Simulation summary

crystal; symmetry; method; result
rhombohedral SnBi3Rb3S8; R-3m; r²SCAN+rVV10; "hole effective mass in the ab plane 1.3 m_e; m_h* (∥ c) 8.0 m_e"
orthorhombic RaCa2C2O6F2; Cmcm; DFT-r2SCAN; "m_h* (∥ c) 1.9 m_e; hole effective mass along [100] 11 m_e; effective mass of holes in the b direction 14 m_e"
triclinic C6H5N5; P-1; r²SCAN+rVV10; "hole effective mass at 7° from the a axis 9.3 m_e; hole mass 13° off the c-axis 19 m_e; effective mass of holes at 12° to the ac-plane normal 32 m_e"
orthorhombic Rb3BrF2; Immm; r²SCAN+rVV10; "hole effective mass along [100] 0.84 m_e; effective mass of holes in the b direction 6.6 m_e"
monoclinic YNaK2Cl6; P21/c; r²SCAN+rVV10; "effective mass of holes at 16° to the ab-plane normal 8.8 m_e; effective mass of holes in the b direction 25 m_e; hole effective mass at 16° from the a axis 31 m_e"
triclinic Na2Ni(CN)4·3H2O; P-1; r²SCAN+rVV10; hole effective mass along [100] 1.3 m_e
low-temperature clinopyroxene CrLiSi2O6; -; r²SCAN+U; "effective mass of holes in the b direction 8.6 m_e; hole effective mass at 20° from the normal to the bc plane 8.6 m_e"
ZnCl2·3H2O; P-1; r²SCAN+rVV10; "hole effective mass at 4° from [10−1] 1.5 m_e; hole effective mass at 27° from the normal to the bc plane 4.3 m_e"
trigonal NpFeBr6; P-31m; r²SCAN+U+rVV10; "hole effective mass in the ab plane 6.9 m_e; m_h* (∥ c) 3.8 m_e"
rhombohedral In2MnPbI6; R3; r²SCAN+U+rVV10; "hole effective mass in the ab plane 4.3 m_e; m_h* (∥ c) 3.6 m_e"
monoclinic Np2Fr2O7; C2/m; DFT-r2SCAN; effective mass of holes in the b direction 7.5 m_e
Ag2IF·H2O; P21; r²SCAN+rVV10; "effective mass of holes in the b direction 0.37 m_e; hole effective mass at 4° from the normal to the bc plane 2.4 m_e; hole mass 4° off the c-axis 8.1 m_e"
tetragonal AgFr2Cl4; P4/mmm; r²SCAN+rVV10; hole effective mass in the ab plane 15 m_e
monoclinic Rh2TeSCl2; Cm; r²SCAN+rVV10; "hole effective mass at 16° from the a axis 0.87 m_e; effective mass of holes in the b direction 3.3 m_e; effective mass of holes at 16° to the ab-plane normal 4.2 m_e"
PbBi2Po4; R-3m; r²SCAN+rVV10; "hole effective mass in the ab plane 0.11 m_e; m_h* (∥ c) 0.17 m_e"
Tl2SrPuCl8; P2/m; r²SCAN+rVV10; "hole effective mass at 3° from the normal to the bc plane 0.66 m_e; hole mass 3° off the c-axis 1.3 m_e; effective mass of holes in the b direction 1.7 m_e"